DFT results

Compound & Case & Functional & Remark & Result \\
\hline
amorphous In-Ga oxide (In:Ga = 1:5) & O atom (bonded to 3 Ga at 1.82 to 1.92 Å), defect-free, quenched sample 7 & r2SCAN with semicore states & such values missed their lab check; a learned potential made the glass & ¹⁷O quadrupolar coupling constant C_Q 4.81 MHz \\
hydroxylated m-ZrO$_{2}$($\bar{1}$11) at a bridging OH coverage of 4.5 nm⁻² & C atom (in C10H31N5Ta; bonded to 3 H and N; one of 10 alike) of reacted Ta(NMe2)5 (turned into C10H31N5Ta (with H from the slab, on O)), adsorbed at a surface density of 0.75 × 10¹⁴ per cm² & PBEsol ΔSCF on r2SCAN+rVV10 geometries & its lab check passed, but had no case like this; other products may be lower & E$_{B}$(C 1s) (adsorbate-free surface E$_{vac}$ = 0, calibrated to one experimental line) 290.35 eV \\